Computed values

HSE06 run on Ag2F10Mg3Zn (space group Cm, No. 8) finished: average bond length from Mg to its 6 closest atoms = 2.011 Å, average bond length from Zn to its 6 closest atoms = 2.056 Å
r²SCAN run on Hf2MgSb8Sr3Zr2 (space group C2/m, No. 12) finished: average bond length from Mg to its 6 closest atoms = 3.189 Å, average bond length from Sr to its 6 closest atoms = 3.253 Å
r²SCAN run on GeMgO6SiZn (space group Cc, No. 9) finished: average bond length from Mg to its 6 closest atoms = 2.096 Å, average bond length from Zn to its 6 closest atoms = 2.232 Å
r²SCAN run on MgN8W4Zn3 (space group C2/m, No. 12) finished: average bond length from Mg to its 6 closest atoms = 2.164 Å, average bond length from Zn to its 6 closest atoms = 2.179 Å